* MoIr2Co (Cmcm), Rh_{Co}, 1 in every 8 substituted: DFT (LDA) density of states within about 0.4 eV of the Fermi energy 0.835 states/eV per atom
* MoAl5 (R-3c), Cd_{Mo}, 1 in every 8 substituted: DFT-r2SCAN density of states within about 0.4 eV of the Fermi energy 0.306 states/eV per atom
* Hf3Si2 (P4/mbm): PBEsol+SOC density of states within about 0.4 eV of the Fermi energy 0.661 states/eV per atom
* La2RhSi3 (P6/mmm), Ga_{Si}, 1 in every 12 substituted: DFT (LDA) density of states within about 0.4 eV of the Fermi energy 0.521 states/eV per atom
* AlB2-type CrB2 (P6/mmm), Sb substituting for Cr, 1 in 8: r2SCAN+rVV10 density of states within about 0.4 eV of the Fermi energy 0.341 states/eV per atom, spin polarization around the Fermi energy 49.18 %, net spin magnetization integrated over the cell 15.8 Bohr magnetons, largest atomic spin magnetic moment 2.664 Bohr magnetons
* TiTa4C4 (I4/m): LAK density of states within about 0.4 eV of the Fermi energy 0.372 states/eV per atom
* BaNbNiAs2 (I-4m2), Sb_{As}, 1 in every 10 substituted: DFT-PBEsol density of states within about 0.4 eV of the Fermi energy 0.732 states/eV per atom
* La3SnO2 (I4/mmm), H substituting for O, 1 in 10: r2SCAN+D3(BJ) density of states within about 0.4 eV of the Fermi energy 0.454 states/eV per atom
* NbV3O8 (Cm), Fe_{V} (site 2 of 3), 11.1% Fe-doped: DFT-HSE06 density of states within about 0.4 eV of the Fermi energy 0.000 states/eV per atom, net spin magnetization integrated over the cell 15 Bohr magnetons, largest atomic spin magnetic moment 4.085 Bohr magnetons
* CaAuIn (Pnma): BLYP density of states within about 0.4 eV of the Fermi energy 0.478 states/eV per atom
* Nb2WMo4 (R3m), Mn substituting for Mo (next to 4 Mo and 4 Nb), 1 in 16: DFT-HSE06 density of states within about 0.4 eV of the Fermi energy 0.398 states/eV per atom
* Y8SiTe3Se3 (R-3m), neutral Te_{Se}, supercell of 30 atoms: rev-vdW-DF2 density of states within about 0.4 eV of the Fermi energy 0.473 states/eV per atom
* CaYSe2 (P4/mmm), Pb_{Ca}, 1 in every 8 substituted: DFT-HSE06 density of states within about 0.4 eV of the Fermi energy 0.266 states/eV per atom
* NbAgGa2 (P4/mmm), Ge_{Ga}, 1 in every 16 substituted: r2SCAN+rVV10 density of states within about 0.4 eV of the Fermi energy 0.302 states/eV per atom
* SrCaNb2O6 (I-42m), Mg substituting for Ca, 1 in 4: HSEsol density of states within about 0.4 eV of the Fermi energy 0.245 states/eV per atom
* KV3Sb5 (P6/mmm), Ga_{Sb} (6-fold site), 1 in every 15 substituted: r2SCAN+rVV10 density of states within about 0.4 eV of the Fermi energy 0.523 states/eV per atom